Relaxed structures from a DFT study of interstitial H near the interface of SiO2 on GaN(1-100)

They can include metastable forms and reference structures, such as a clean host or a free molecule. Learned potentials proposed many of the starting structures, and made any amorphous part.

A periodic cell (Ga80H5N80O70Si35, net moment 1 μB), relaxed in r2SCAN:
270
Lattice="12.7344 0 0 0 10.3688 0 -0.7418 0.9081 25.2844" pbc="T T T"
N 10.894 4.717 0.407
Ga 10.902 2.742 0.587
N 4.575 4.846 0.617
Ga 10.931 7.949 0.646
Ga 1.39 8.052 0.598
N 10.847 9.902 0.631
N 1.461 10.042 0.584
Ga 1.402 2.804 0.675
N 7.716 4.622 0.691
N 1.395 4.756 0.657
Ga 7.736 8.024 0.685
Ga 4.592 2.889 0.794
Ga 4.547 8.065 0.79
N 4.62 10.021 0.813
Ga 7.73 2.708 0.937
N 7.695 9.991 0.892
Ga 12.518 0.247 1.486
Ga 9.339 5.373 1.544
Ga 12.483 5.433 1.466
N 12.508 2.196 1.56
Ga 6.168 5.433 1.649
Ga 2.967 5.486 1.585
N 9.34 7.321 1.615
N 12.547 7.386 1.577
Ga 9.343 0.22 1.715
Ga 2.983 0.288 1.683
N 2.979 2.239 1.671
N 9.402 2.164 1.716
N 2.919 7.428 1.659
N 6.157 7.376 1.672
Ga 6.144 0.273 1.829
N 6.109 2.213 1.824
N 12.5 4.791 3.339
Ga 12.505 2.829 3.405
N 2.967 4.814 3.423
N 9.342 4.779 3.411
Ga 12.526 8.013 3.416
N 12.522 9.977 3.361
Ga 9.365 2.827 3.514
Ga 2.962 2.859 3.493
N 6.147 4.805 3.486
Ga 2.937 8.029 3.491
Ga 6.152 8.004 3.513
Ga 9.344 7.977 3.456
N 9.344 9.934 3.515
N 2.961 9.986 3.488
Ga 6.142 2.857 3.6
N 6.142 9.952 3.6
Ga 1.348 5.433 4.329
Ga 10.94 5.424 4.337
Ga 7.762 0.231 4.445
Ga 10.957 0.227 4.37
Ga 1.346 0.253 4.36
Ga 4.533 0.251 4.449
N 1.351 2.209 4.367
N 7.768 2.19 4.44
N 10.956 2.183 4.4
Ga 4.541 5.446 4.395
Ga 7.761 5.426 4.384
N 1.351 7.384 4.402
N 4.535 7.391 4.415
N 7.756 7.37 4.41
N 10.95 7.373 4.377
N 4.53 2.205 4.45
Ga 1.354 2.838 6.205
Ga 10.929 2.832 6.225
N 1.357 4.793 6.183
N 4.552 4.797 6.235
N 7.749 4.786 6.227
N 10.925 4.787 6.192
Ga 1.363 8.02 6.239
Ga 7.747 8.012 6.247
Ga 10.944 8.011 6.221
N 1.359 9.975 6.203
N 10.939 9.964 6.213
Ga 4.543 2.844 6.266
Ga 7.754 2.833 6.263
Ga 4.538 8.019 6.258
N 4.537 9.969 6.267
N 7.746 9.963 6.269
N 2.939 2.196 7.141
N 12.509 2.192 7.144
Ga 2.943 5.435 7.129
Ga 6.155 5.429 7.15
Ga 9.344 5.422 7.141
Ga 12.509 5.429 7.128
N 9.354 7.373 7.149
Ga 9.351 10.606 7.145
Ga 12.517 10.606 7.141
N 6.152 2.197 7.165
N 9.345 2.193 7.176
N -0.21 7.38 7.191
N 2.944 7.386 7.195
N 6.14 7.378 7.164
Ga 2.939 10.61 7.152
Ga 6.139 10.608 7.157
Ga -0.239 2.837 8.961
Ga 2.949 2.837 8.958
Ga 6.15 2.841 8.992
Ga 9.32 2.832 9.008
N -0.233 4.793 8.981
N 2.946 4.793 8.972
N 6.161 4.794 9.002
N 9.334 4.782 8.995
Ga -0.192 8.018 9.038
Ga 2.948 8.024 9.047
Ga 6.131 8.016 9
Ga 9.352 8.017 8.974
N -0.219 9.966 8.982
N 2.946 9.97 8.988
N 6.13 9.966 8.986
N 9.334 9.972 8.984
N 1.35 2.177 9.853
N 4.549 2.185 9.873
N 10.917 2.198 9.928
Ga 4.548 5.444 9.876
Ga 7.757 5.407 9.941
Ga 10.912 5.418 9.915
Ga 1.361 5.46 9.881
N 7.754 7.357 9.867
N 10.939 7.368 9.944
Ga 1.366 10.581 9.916
Ga 4.537 10.594 9.907
Ga 7.721 10.624 9.87
Ga 10.928 10.607 9.886
N 7.724 2.213 9.964
N 4.54 7.393 9.984
N 1.387 7.4 10.075
Ga 1.358 2.866 11.615
Ga 7.756 8.032 11.646
Ga 4.535 2.846 11.664
Ga 10.903 2.844 11.741
N 1.346 4.829 11.714
N 4.549 4.804 11.692
N 4.515 9.969 11.74
N 7.702 9.978 11.677
N 10.924 9.959 11.715
Ga 7.685 2.832 11.822
N 7.787 4.778 11.837
N 10.899 4.798 11.793
Ga 4.564 8.031 11.842
Ga 10.934 8.016 11.752
N 1.374 9.949 11.753
Ga 1.42 8.027 11.995
N 2.917 2.242 12.528
N -0.202 2.154 12.616
N 9.319 2.15 12.647
Ga -0.214 5.432 12.625
Ga 2.978 5.447 12.644
N 6.239 7.335 12.625
Ga 9.302 10.585 12.582
Ga 6.131 5.381 12.666
N 9.314 7.421 12.668
Ga -0.223 10.527 12.662
Ga 6.119 10.545 12.677
Ga 2.945 10.623 12.723
N 6.061 2.141 12.752
Ga 9.351 5.449 12.812
N -0.257 7.344 12.909
N 3.101 7.388 13.125
H 9.352 2.411 13.635
Si 2.844 2.904 14.149
O 2.756 4.487 14.145
Si -0.031 2.683 14.239
O 5.97 4.414 14.209
O 6.105 9.54 14.209
O 9.149 9.791 14.194
H 2.842 10.322 14.208
Si 5.712 2.844 14.348
O -0.389 4.34 14.273
Si 6.37 7.965 14.268
Si 9.209 8.198 14.264
O -0.248 9.641 14.272
H 11.376 4.556 14.536
Si 12.137 8.098 14.514
O 9.848 4.977 14.623
O 1.443 2.366 14.791
O 4.208 2.413 14.837
Si 3.63 7.498 14.893
O 7.834 7.581 14.899
O 5.209 7.089 14.977
O 10.595 7.776 14.962
O 11.573 1.939 15.095
O 6.571 2.128 15.486
O 3.675 8.936 15.687
O 2.837 6.463 15.845
O 0.156 7.39 15.752
Si 9.479 4.691 16.205
O 8.012 4.068 16.294
Si 11.418 2.255 16.68
Si 7.32 2.702 16.782
O 10.534 3.589 16.751
O 8.323 1.491 17.069
O 0.14 2.585 17.269
O 9.565 5.872 17.288
Si 3.898 9.174 17.291
Si 0.093 7.604 17.373
O 10.803 1.005 17.476
Si 2.779 6.429 17.475
O 0.399 9.18 17.577
O 2.796 10.3 17.685
O 1.233 6.595 17.931
O 3.634 7.714 17.966
O 5.297 9.634 17.989
O 6.479 3.052 18.101
O 3.405 5.098 18.131
Si 9.354 1.077 18.207
O 11.462 7.306 18.163
Si 1.447 9.963 18.517
Si 10.114 6.561 18.648
Si 0.485 2.454 18.849
O 8.965 10.038 18.805
O 0.835 0.919 19.172
O 1.7 3.412 19.151
O 8.932 7.527 19.157
O 9.396 2.253 19.321
O 4.244 2.85 19.306
Si 3.15 4.025 19.325
Si 5.823 2.595 19.503
Si 5.63 9.871 19.588
O 11.951 2.935 19.705
O 1.841 8.93 19.667
O 6.093 1.037 19.778
O 10.465 5.626 19.942
Si 8.529 8.912 19.863
O 6.915 8.981 20.069
Si 10.603 2.399 20.406
O 4.294 9.62 20.494
O 6.429 3.411 20.765
O 3.182 4.683 20.788
Si 2.931 8.778 20.834
O 10.898 0.909 20.917
O 3.382 7.252 20.916
O 8.198 5.332 21.151
O 5.522 5.824 21.214
O 9.415 9.117 21.218
Si 9.796 5.09 21.333
O 10.13 3.507 21.471
Si 3.925 5.891 21.525
Si 6.727 4.791 21.552
O 12.059 8.995 21.763
Si 10.717 9.924 21.787
O 2.066 9.16 22.13
O 10.373 5.774 22.712
Si 0.585 9.301 22.78
O 3.502 5.79 23.093
O 0.32 10.889 23.093
O 6.727 4.682 23.17
O 10.535 10.457 23.29
O 2.63 0.904 23.829
O 8.21 11.055 23.809
O 8.279 6.619 23.927
O 5.427 11.084 23.872
Si 9.884 6.482 24.103
O 5.637 6.825 24.11
O 0.553 8.44 24.141
Si 1.096 1.301 24.249
Si 9.741 1.053 24.277
O 10.082 2.62 24.35
Si 6.911 5.867 24.251
O 0.785 2.864 24.351
Si 4.045 6.629 24.358
O 10.441 7.948 24.354
Si 6.859 1.179 24.536
Si 4.03 1.314 24.491
O 4.076 2.91 24.531
O 3.481 8.11 24.499
H 7.042 8.737 24.46
O 6.951 2.751 24.657
H 0.683 6.006 24.976

A periodic cell (Ga80H5N80O70Si35, charge -1), relaxed in r2SCAN:
270
Lattice="12.7344 0 0 0 10.3688 0 -0.7418 0.9081 25.2844" pbc="T T T"
N 10.887 4.7 0.42
Ga 10.905 2.725 0.588
N 4.572 4.846 0.622
Ga 10.93 7.931 0.639
Ga 1.392 8.041 0.612
N 10.853 9.884 0.625
N 1.467 10.032 0.589
Ga 1.403 2.795 0.673
N 7.708 4.611 0.693
N 1.393 4.748 0.659
Ga 7.741 8.016 0.672
Ga 4.595 2.888 0.794
Ga 4.551 8.066 0.8
N 4.625 10.02 0.812
Ga 7.735 2.699 0.936
N 7.701 9.985 0.882
Ga 12.52 0.235 1.485
Ga 9.332 5.362 1.547
Ga 12.48 5.422 1.47
N 12.512 2.186 1.56
Ga 2.965 5.481 1.591
N 9.338 7.309 1.61
N 12.543 7.373 1.576
Ga 9.349 0.208 1.708
Ga 2.988 0.285 1.682
N 2.982 2.236 1.667
N 9.406 2.153 1.714
Ga 6.168 5.43 1.65
N 2.922 7.422 1.664
N 6.166 7.373 1.665
Ga 6.153 0.269 1.823
N 6.114 2.207 1.819
N 12.502 4.782 3.339
Ga 12.509 2.821 3.406
N 2.97 4.809 3.423
N 9.342 4.77 3.409
Ga 12.525 8.004 3.415
N 12.524 9.969 3.355
Ga 9.37 2.819 3.514
Ga 2.966 2.855 3.493
N 6.153 4.801 3.482
Ga 2.943 8.025 3.495
Ga 6.166 8 3.507
Ga 9.344 7.968 3.452
N 9.348 9.926 3.505
N 2.967 9.982 3.482
Ga 6.152 2.852 3.597
N 6.153 9.949 3.589
Ga 1.349 5.428 4.333
Ga 10.94 5.415 4.341
Ga 1.35 0.247 4.357
Ga 4.544 0.25 4.439
Ga 7.771 0.226 4.445
Ga 10.959 0.22 4.367
N 1.356 2.203 4.36
N 4.538 2.203 4.438
N 7.775 2.185 4.435
N 10.96 2.176 4.394
Ga 4.548 5.443 4.394
Ga 7.766 5.421 4.391
N 1.353 7.378 4.387
N 4.55 7.386 4.393
N 7.761 7.365 4.41
N 10.946 7.364 4.363
Ga 1.359 2.834 6.207
Ga 10.935 2.823 6.228
N 1.361 4.788 6.176
N 4.562 4.793 6.223
N 7.758 4.781 6.224
N 10.927 4.777 6.184
Ga 1.368 8.012 6.231
Ga 4.563 8.017 6.239
Ga 10.934 8.002 6.212
N 1.364 9.97 6.188
N 4.552 9.967 6.242
N 10.94 9.956 6.198
Ga 4.555 2.842 6.261
Ga 7.766 2.828 6.267
Ga 7.755 8.006 6.26
N 7.757 9.958 6.259
N 2.951 2.195 7.119
N 12.516 2.183 7.132
Ga 2.953 5.434 7.126
Ga 12.509 5.42 7.135
N 2.973 7.381 7.131
N 12.513 7.368 7.141
Ga 2.952 10.611 7.13
Ga 12.518 10.597 7.137
N 6.161 2.194 7.15
N 9.354 2.183 7.17
Ga 6.162 5.427 7.154
Ga 9.353 5.417 7.157
N 6.148 7.376 7.165
N 9.355 7.367 7.152
Ga 6.148 10.604 7.151
Ga 9.361 10.595 7.155
Ga 2.966 2.839 8.949
N 2.966 9.975 8.942
Ga -0.236 2.828 8.966
Ga 6.163 2.84 8.988
Ga 9.344 2.822 9.02
N -0.232 4.777 8.968
N 2.959 4.788 8.95
N 6.165 4.793 8.989
N 9.345 4.77 8.989
Ga -0.221 7.991 8.997
Ga 2.982 8.027 8.989
Ga 6.139 8.01 9.025
Ga 9.364 8 9.011
N -0.219 9.951 8.954
N 6.139 9.96 8.961
N 9.345 9.959 8.977
N 1.369 2.193 9.822
N 1.416 7.377 9.847
N 4.564 2.181 9.851
N 7.737 2.208 9.941
N 10.933 2.172 9.926
Ga 1.364 5.45 9.883
Ga 4.547 5.444 9.882
Ga 7.766 5.405 9.94
N 10.932 7.341 9.944
N 7.756 7.355 9.884
Ga 1.381 10.602 9.87
Ga 4.545 10.586 9.895
Ga 7.727 10.616 9.86
Ga 10.944 10.573 9.912
Ga 10.928 5.398 9.956
N 4.54 7.392 9.979
Ga 1.383 2.839 11.624
N 7.695 9.978 11.647
Ga 4.548 2.849 11.654
N 1.365 4.824 11.708
N 4.548 4.801 11.68
Ga 1.036 8.049 11.709
Ga 7.778 8.034 11.686
N 4.531 9.948 11.703
N 10.929 9.924 11.725
N 1.407 9.977 11.662
Ga 7.714 2.84 11.807
Ga 10.945 2.817 11.772
N 7.785 4.786 11.803
N 10.906 4.755 11.796
Ga 11.12 7.921 11.871
Ga 4.526 8.011 11.886
N 2.959 2.208 12.503
Ga 9.311 10.574 12.544
N -0.156 2.072 12.593
N 9.332 2.142 12.622
Ga 6.132 5.395 12.649
N 6.237 7.338 12.642
Ga -0.191 10.46 12.645
N 6.093 2.144 12.713
Ga 2.973 5.451 12.695
N 9.315 7.475 12.728
Ga 6.119 10.541 12.653
Ga 2.945 10.569 12.677
Ga -0.176 5.256 12.796
Ga 9.344 5.482 12.802
N 3.191 7.325 13.191
H 9.355 2.383 13.614
N 11.82 6.8 13.594
Si 2.898 2.828 14.146
H 11.132 6.257 14.144
Si 0.061 2.612 14.239
O 2.83 4.414 14.161
O 5.985 4.423 14.182
O -0.19 9.422 14.18
O 6.022 9.547 14.184
O 9.019 9.877 14.167
H 2.866 10.246 14.153
Si 5.765 2.848 14.314
O -0.207 4.175 14.28
Si 6.329 7.978 14.29
Si 9.143 8.29 14.333
O 9.504 5.13 14.625
O 1.544 2.19 14.775
O 4.289 2.349 14.811
Si 11.978 8.057 14.782
Si 3.638 7.468 14.914
O 7.776 7.664 14.957
O 11.712 1.743 15.078
O 5.225 7.091 15.066
O 10.418 8.075 15.294
O 6.705 2.201 15.428
O 3.666 8.927 15.707
O 2.805 6.483 15.911
O 0.023 7.427 16.03
Si 9.418 4.71 16.177
O 10.391 3.46 16.496
Si 11.385 2.223 16.58
O 7.95 4.17 16.567
Si 7.286 2.734 16.828
O 8.232 1.487 17.164
O 0.033 2.69 17.269
O 9.786 5.819 17.304
Si 3.894 9.198 17.294
O 10.774 1.007 17.446
Si 2.774 6.478 17.539
Si 0.074 7.671 17.617
O 0.352 9.263 17.742
O 2.796 10.337 17.674
O 3.64 7.762 18.016
O 5.284 9.669 18.02
O 6.287 2.979 18.063
O 1.265 6.68 18.104
Si 9.345 1.048 18.203
O 3.432 5.154 18.199
O 11.48 7.367 18.465
Si 1.469 10.077 18.558
Si 10.132 6.517 18.713
Si 0.427 2.568 18.826
O 9.024 9.973 18.774
O 1.59 3.598 19.123
O 0.903 1.072 19.165
O 8.887 7.445 19.174
O 4.102 2.8 19.327
Si 3.092 4.055 19.341
O 9.382 2.188 19.359
Si 5.694 2.574 19.499
Si 5.633 9.865 19.615
O 11.908 2.966 19.745
O 1.864 9.085 19.742
Si 8.55 8.87 19.837
O 6.027 1.044 19.853
O 10.421 5.547 19.998
O 6.942 8.998 20.064
Si 10.588 2.359 20.428
O 4.345 9.555 20.574
O 6.305 3.447 20.73
O 3.182 4.644 20.837
O 10.945 0.873 20.922
O 3.288 7.219 20.883
Si 2.942 8.779 20.872
O 8.156 5.275 21.202
O 5.491 5.879 21.229
O 9.443 9.076 21.196
Si 9.753 5.014 21.375
O 10.074 3.428 21.521
Si 3.889 5.898 21.525
Si 6.656 4.791 21.55
O 12.078 8.954 21.782
Si 10.736 9.885 21.776
O 2.092 9.109 22.199
O 10.354 5.705 22.745
Si 0.595 9.263 22.803
O 3.483 5.815 23.103
O 0.326 10.853 23.111
O 6.632 4.673 23.175
O 10.534 10.425 23.282
O 2.637 0.907 23.828
O 8.217 11.046 23.8
O 8.262 6.574 23.922
O 5.434 11.088 23.87
Si 9.867 6.447 24.111
O 5.63 6.841 24.135
Si 6.882 5.849 24.25
O 0.535 8.405 24.168
Si 9.752 1.032 24.266
Si 1.099 1.286 24.252
O 10.099 2.597 24.354
O 0.781 2.848 24.351
Si 4.038 6.639 24.366
O 10.418 7.918 24.352
H 7.067 8.734 24.448
Si 6.871 1.176 24.529
Si 4.037 1.314 24.489
O 4.086 2.91 24.532
O 3.475 8.119 24.512
O 6.979 2.748 24.652
H 0.681 6.004 24.98

A periodic cell (Ga80H5N80O70Si35, charge +1), relaxed in r2SCAN:
270
Lattice="12.7344 0 0 0 10.3688 0 -0.7418 0.9081 25.2844" pbc="T T T"
N 10.896 4.708 0.416
Ga 10.909 2.735 0.589
N 4.576 4.844 0.629
Ga 10.936 7.941 0.647
Ga 1.396 8.047 0.605
N 10.855 9.894 0.643
N 1.466 10.036 0.598
Ga 1.407 2.799 0.678
N 7.715 4.615 0.697
N 1.399 4.752 0.668
Ga 7.742 8.02 0.69
Ga 4.596 2.886 0.797
Ga 4.553 8.064 0.802
N 4.625 10.018 0.826
Ga 7.736 2.703 0.941
N 7.702 9.988 0.902
Ga 12.524 0.242 1.488
Ga 9.34 5.367 1.541
Ga 12.484 5.428 1.466
N 12.515 2.192 1.571
Ga 6.173 5.43 1.649
Ga 2.971 5.484 1.592
N 9.346 7.315 1.627
N 12.551 7.38 1.589
Ga 9.351 0.215 1.718
Ga 2.989 0.285 1.686
N 2.985 2.236 1.68
N 9.409 2.159 1.724
N 2.923 7.425 1.675
N 6.163 7.373 1.686
Ga 6.151 0.27 1.833
N 6.115 2.209 1.832
Ga 12.514 2.828 3.407
N 2.974 4.815 3.437
N 9.351 4.779 3.42
N 12.508 4.79 3.351
Ga 12.534 8.011 3.421
N 12.53 9.975 3.373
Ga 9.376 2.826 3.515
Ga 2.97 2.859 3.495
N 6.155 4.806 3.497
Ga 2.943 8.029 3.499
Ga 6.162 8.004 3.519
Ga 9.354 7.975 3.461
N 9.355 9.932 3.525
N 2.968 9.986 3.498
Ga 6.152 2.857 3.602
N 6.152 9.952 3.611
Ga 1.354 5.434 4.335
Ga 10.949 5.424 4.341
Ga 7.773 0.232 4.446
Ga 10.967 0.228 4.372
Ga 1.355 0.254 4.363
Ga 4.542 0.253 4.45
N 1.36 2.21 4.377
N 7.779 2.191 4.447
N 10.966 2.184 4.41
Ga 4.549 5.448 4.398
Ga 7.772 5.427 4.386
N 1.357 7.385 4.418
N 4.542 7.393 4.428
N 7.767 7.371 4.425
N 10.96 7.373 4.393
N 4.539 2.207 4.456
Ga 1.367 2.843 6.207
Ga 10.946 2.836 6.227
N 1.366 4.798 6.198
N 4.561 4.803 6.246
N 7.765 4.792 6.238
N 10.94 4.791 6.204
Ga 1.373 8.023 6.247
Ga 10.958 8.014 6.23
N 1.371 9.978 6.212
N 10.954 9.968 6.225
Ga 4.552 2.85 6.264
Ga 7.769 2.838 6.262
Ga 4.546 8.024 6.262
Ga 7.761 8.017 6.254
N 4.546 9.974 6.273
N 7.762 9.968 6.278
N 2.952 2.203 7.147
Ga 2.953 5.441 7.138
Ga 6.168 5.436 7.148
Ga 9.36 5.429 7.146
Ga 12.52 5.434 7.144
Ga -0.201 10.61 7.148
Ga 9.367 10.611 7.146
N -0.209 2.197 7.152
N 6.163 2.203 7.162
N 9.36 2.199 7.183
N -0.199 7.384 7.212
N 2.954 7.392 7.21
N 6.151 7.385 7.172
N 9.368 7.379 7.167
Ga 2.949 10.617 7.154
Ga 6.149 10.614 7.15
Ga -0.207 2.848 8.962
Ga 2.961 2.847 8.96
Ga 9.348 2.849 9.005
Ga 6.156 2.857 8.974
N -0.223 4.804 9.002
N 2.956 4.804 8.982
N 6.178 4.809 9.005
N 9.356 4.798 9.008
Ga 6.137 8.022 8.999
Ga 9.373 8.023 8.988
N -0.197 9.967 8.99
N 2.956 9.98 8.991
N 6.142 9.972 8.982
N 9.356 9.976 8.992
Ga -0.173 8.019 9.055
Ga 2.957 8.035 9.058
Ga 7.734 10.636 9.842
N 1.372 2.189 9.868
N 4.567 2.2 9.87
N 7.741 2.216 9.93
N 10.941 2.197 9.915
Ga 7.777 5.422 9.938
Ga 1.372 5.466 9.913
Ga 4.559 5.454 9.879
N 7.767 7.376 9.883
Ga 1.384 10.59 9.934
Ga 4.547 10.606 9.901
Ga 10.956 10.612 9.884
Ga 10.928 5.424 9.954
N 4.552 7.402 9.991
N 10.952 7.379 9.98
N 1.402 7.409 10.093
Ga 1.399 2.89 11.639
Ga 7.724 8.118 11.629
Ga 11.04 2.788 11.727
Ga 4.535 2.871 11.662
N 4.57 4.827 11.693
N 1.357 4.852 11.733
N 4.525 9.969 11.723
N 10.961 10.017 11.732
N 7.71 10.056 11.673
Ga 7.626 2.784 11.766
N 7.769 4.741 11.805
N 10.938 4.749 11.806
Ga 11.001 8.069 11.771
N 1.395 9.938 11.761
Ga 4.567 8.036 11.852
Ga 1.42 8.021 12.024
N 2.954 2.241 12.536
N -0.124 2.148 12.627
N 6.268 7.363 12.632
Ga 9.326 10.652 12.552
N 6.061 2.155 12.729
N 9.344 2.271 12.655
Ga 2.986 5.434 12.664
Ga 6.147 5.405 12.677
N 9.309 7.739 12.695
Ga -0.167 10.56 12.71
Ga 2.963 10.626 12.728
Ga 6.101 10.576 12.667
Ga -0.207 5.386 12.778
Ga 9.357 4.696 12.873
H 9.259 6.76 12.947
N -0.267 7.341 12.929
N 3.105 7.383 13.121
H 9.379 2.319 13.68
Si 2.896 2.883 14.179
O 6.026 4.426 14.2
O 2.879 4.469 14.163
O 6.069 9.583 14.192
O 9.16 10.027 14.243
H 2.897 10.297 14.206
Si 0.04 2.765 14.265
Si 5.759 2.857 14.344
O -0.23 4.342 14.268
Si 6.368 8.017 14.276
O -0.176 9.634 14.284
Si 9.206 8.442 14.363
Si 12.15 8.111 14.542
O 9.457 5.067 14.615
O 1.512 2.32 14.803
O 4.277 2.385 14.841
Si 3.639 7.491 14.911
O 7.846 7.753 14.928
O 11.647 1.908 15.043
O 5.227 7.098 14.958
O 10.58 7.91 14.979
O 6.691 2.151 15.419
O 3.689 8.928 15.697
O 0.128 7.355 15.764
O 2.861 6.45 15.86
Si 9.36 4.69 16.208
O 7.897 4.124 16.527
Si 11.365 2.255 16.599
O 10.379 3.506 16.583
Si 7.266 2.68 16.833
O 8.245 1.458 17.137
O 0.028 2.69 17.258
O 9.64 5.871 17.255
Si 3.901 9.174 17.308
O 10.765 0.995 17.402
Si 0.098 7.585 17.39
Si 2.792 6.415 17.498
O 0.418 9.163 17.55
O 2.801 10.307 17.675
O 1.244 6.58 17.939
O 3.631 7.715 17.978
O 5.299 9.633 18.007
O 6.282 2.93 18.065
Si 9.354 1.06 18.204
O 3.428 5.095 18.171
O 11.481 7.308 18.209
Si 1.436 9.986 18.491
Si 10.126 6.543 18.648
Si 0.428 2.498 18.816
O 9.015 10.013 18.816
O 0.798 0.956 19.08
O 1.642 3.463 19.103
O 8.931 7.503 19.142
O 9.411 2.24 19.311
O 4.145 2.791 19.385
Si 3.104 4.014 19.35
Si 5.731 2.549 19.531
Si 5.629 9.842 19.614
O 1.817 8.987 19.675
O 11.939 2.938 19.751
O 6.051 1.011 19.858
O 10.443 5.595 19.941
Si 8.544 8.888 19.861
O 6.93 8.965 20.064
Si 10.588 2.387 20.424
O 4.297 9.555 20.512
O 6.387 3.425 20.731
O 3.13 4.656 20.822
Si 2.905 8.761 20.831
O 10.881 0.896 20.939
O 3.297 7.216 20.889
O 8.165 5.332 21.154
O 5.475 5.827 21.217
O 9.42 9.081 21.226
Si 9.764 5.073 21.331
O 10.08 3.487 21.484
Si 6.687 4.793 21.538
Si 3.876 5.881 21.525
O 12.059 8.979 21.776
Si 10.713 9.902 21.794
O 2.062 9.137 22.146
O 10.353 5.758 22.71
Si 0.582 9.284 22.791
O 3.48 5.803 23.105
O 0.319 10.873 23.11
O 6.694 4.68 23.162
O 10.535 10.429 23.305
O 2.634 0.893 23.842
O 8.217 11.047 23.821
O 8.272 6.605 23.941
O 5.434 11.078 23.886
Si 9.879 6.468 24.099
O 5.631 6.825 24.129
Si 6.899 5.855 24.247
O 0.547 8.426 24.158
Si 9.751 1.041 24.281
Si 1.099 1.291 24.255
O 10.098 2.606 24.361
O 0.79 2.855 24.362
Si 4.039 6.631 24.364
O 10.441 7.93 24.365
Si 6.867 1.176 24.541
Si 4.035 1.308 24.497
O 4.082 2.904 24.54
O 3.476 8.111 24.518
H 7.053 8.728 24.468
O 6.962 2.749 24.662
H 0.689 6.001 24.987
